Simulation summary

gaseous MgCp2(OH2) (name: aquabis(cyclopentadienyl)magnesium) was studied in ωB97X-D3(BJ), where its Hirshfeld charge on the Mg atom equals 0.48 e, its least positive Hirshfeld charge on one cyclopentadienyl ligand equals -0.33 e, its most positive Hirshfeld charge on one cyclopentadienyl ligand equals -0.32 e and its Hirshfeld charge on the aqua ligand equals 0.17 e.